Simulation summary

Compound & System & Theory & Remark & Result \\
\hline
bare W(110) & reaction LaCp3 → C15H14La* + H* (by C-H scission; LaCp3 = tris(cyclopentadienyl)lanthanum) at a full inhibitor layer of (dimethylamino)trimethylsilane (bound by SiMe3(NMe2) → SiC5H14N* + ½ H2; 2.0 per nm²), less one molecule per cell,, 1.48 nm² cell & r²SCAN+rVV10 & an unconfirmed saddle & Bader net atomic charge of the reacting W at the saddle point 0.02 e; Bader net atomic charge of the reacting C at the saddle point -0.26 e; Bader net atomic charge of the reacting H at the saddle point -0.02 e \\
clean (0001) surface of ruthenium & RuO4 adsorbed on a full inhibitor layer of butanethiol (bound by BuSH → C4H9S* + ½ H2; 5.7 per nm²), less one molecule per cell,, simulation cell cross-section 1.57 nm² & r²SCAN+rVV10 & - & shortest adsorbate–surface O–Ru distance (O of the adsorbate, Ru of the surface) 1.99 angstrom; elevation of the precursor's Ru above the highest non-hydrogen atom of the undisturbed layer -3.4 angstrom; Bader net charge of the adsorbate -1.18 e \\